Simulation summary

IrCoGe2 (Pmn21), -1% uniaxial strain along [010] by PET-MAD-S 1.6 (machine-learned potential) => volume 14.4 Å³/atom
La2BaO2 (I4/mmm) by GGA-PBEsol => density of states within about 0.2 eV of the Fermi level 1.103 states/eV per atom, shear modulus (Hill average) 12.02 GPa, Young's modulus (Hill average) 30.99 GPa, elastic constant C11 66.79 GPa, elastic constant C12 2.02 GPa, elastic constant C13 14.45 GPa
Cu2In (Cmcm), +0.5% biaxial strain in the (001) plane by HSE (remark: without LO-TO splitting) => highest zone-center phonon 204 cm-1
Ba2CdBi2 (Cmc21) by PET-OMat-S (machine-learned potential) => bulk modulus 25 GPa
InZnAuTi (F-43m) by GGA-PBEsol => elastic constant C44 48.12 GPa, Drude plasma energy (mean over directions) 3.289 eV, resistivity times mean free path, ρλ (mean over directions) 15.72 10⁻¹⁶ Ω m², Poisson's ratio (Hill average) 0.422
In4Y3LaO12 (Pm) by GGA-PBEsol => formation energy -2.59 eV/atom
Hg3NCl3 (Pm) by SOGGA (remark: doubtful) => electron effective mass 0.20 m_e
CoNi2 (I4/mmm), +0.5% biaxial strain in the (001) plane by r²SCAN => density of states within about 0.2 eV of the Fermi level 0.831 states/eV per atom, mean Fermi velocity 3.883 10⁵ m/s, spin polarisation near the Fermi level -63.27 %, largest spin moment on one atom 1.977 μB, energy relative to the unstrained cell 0.577 meV/atom, mean in-plane stress, positive in tension 1.606 GPa
CoCaS2O8 (C2/m) by PBEsol+DMFT => calculated band gap 5.30 eV
K4Li4TeSe3 (Pm) by r²SCAN => electron effective mass 0.29 m_e
La2AsO2 (I4/mmm) by GGA-PBEsol => volume 20.8 Å³/atom
CdMg3S4 (P-43m), -0.75% uniaxial strain along [001] by GGA-PBEsol (remark: without LO-TO splitting) => highest zone-center phonon 342 cm-1
AlZnPt3Ca (P2/m) by GGA-PBEsol => formation energy -0.80 eV/atom
NaInSnO4 (I-4) by TASK (remark: doubtful) => hole mass (harmonic mean over directions) 2.900 m_e
Li4CaP2 (R-3m) by LDA => hole mass (harmonic mean over directions) 0.403 m_e
Rb2NaRhH6 (P-3m1) by BLYP => formation energy -0.35 eV/atom
Zn3HgMgSe5 (R3m) by PET-MAD-S 1.6 (machine-learned potential) => elastic constant C44 19.63 GPa, Poisson's ratio (Hill average) 0.316, longitudinal speed of sound in a polycrystal 3.914 km/s, transverse speed of sound in a polycrystal 2.028 km/s, elastic Debye temperature 231.9 K
NiV (Pm-3m) by BLYP => magnetic moment 0.83 μB/atom
Al2TeS2 (Cc) by PET-OMat-S (machine-learned potential) => bulk modulus 33 GPa
LaScCo4Ni2C2 (I4/mmm) by MS-PBEl => formation energy -0.02 eV/atom
Mo3ZrS4Se2Te2 (P1) by r²SCAN+D3(BJ) => formation energy -0.86 eV/atom
YSrSi (P4/nmm) by GGA-PBEsol => density 3.854 g/cm³, mean distance to the nearest neighbour 3.030 Å, lattice constant a 4.781 Å, lattice constant c 7.712 Å, mean distance from the Si site to its 5 nearest neighbours 2.992 Å
PtIr2Cu3 (P-6m2), +2.25% biaxial strain in the (0001) plane by HSE03 (remark: doubtful) => energy relative to the unstrained cell 21.22 meV/atom
Ba2GeSiN4 (I-4) by GGA-PBEsol => elastic constant C13 99.47 GPa, elastic constant C33 129.9 GPa, elastic constant C44 60.83 GPa, Poisson's ratio (Hill average) 0.322, longitudinal speed of sound in a polycrystal 5.645 km/s, transverse speed of sound in a polycrystal 2.895 km/s
Mg2SiO4 (Fd-3m), +3% uniaxial strain along [111] by GGA-PBEsol => energy relative to the unstrained cell 7.845 meV/atom, uniaxial stress, positive in tension 9.236 GPa
CaIrGa3 (I4mm) by r²SCAN => resistivity at 300 K 26.1 μΩ cm
Mn3Al2Hf (P4/mmm) by r²SCAN (remark: without LO-TO splitting) => highest zone-center phonon 292 cm-1
AlCu2Pd (F-43m) by rSCAN (remark: doubtful: it includes the strain energy of another functional's geometry) => formation energy -0.39 eV/atom
BaVO2H (P4/mmm) by r²SCAN+SOC => density of states within about 0.2 eV of the Fermi level 0.340 states/eV per atom, largest spin moment on one atom 1.829 μB, largest orbital moment on one atom, in size 0.018 μB
Ga2SSeTe (Cm) by GGA-PBEsol => formation energy -0.47 eV/atom
SnScAl2 (P4/mmm) by r²SCAN => density of states within about 0.2 eV of the Fermi level 0.487 states/eV per atom, Drude plasma energy (mean over directions) 7.019 eV, Drude plasma energy (in the basal plane) 6.800 eV, Drude plasma energy (along c) 7.440 eV, resistivity times mean free path, ρλ (mean over directions) 9.508 10⁻¹⁶ Ω m², resistivity times mean free path, ρλ (in the basal plane) 10.39 10⁻¹⁶ Ω m²
PbB2SnO6 (R-3), +1% uniaxial strain along [0001] by r²SCAN => lowest optical phonon at the zone centre (negative if imaginary) 82.15 cm⁻¹, mean electronic relative permittivity 3.690, long-wavelength refractive index (mean over directions) 1.921, birefringence (extraordinary less ordinary index) -0.080